First-principles data

Task: estimate the HSE06 hybrid DFT result for a carbon atom occupying an oxygen lattice site paired with a chlorine atom occupying an oxygen lattice site (C_O–Cl_O) in monoclinic zirconia (in its lowest form at each charge) (remark: its two charges lie on unlike sites or axes; not checked against measurements).
Answer: Fermi level above EV at which the stable charge state changes between +3 and -1, for a hydrostatic volume change of -1.5% 2.946 eV, Fermi level above EV at which the stable charge state changes between +3 and -1, for a hydrostatic volume change of +1.5% 2.860 eV, ε(+3/-1) − E_VBM at -2% biaxial (001) strain 3.005 eV, ε(+3/-1) − E_VBM at +2% biaxial (001) strain 2.831 eV, CTL (+3/-1) referenced to the valence band edge at -1% strain, uniaxial loading along [100] 2.945 eV and CTL (+3/-1) referenced to the valence band edge at +1% strain, uniaxial loading along [100] 2.837 eV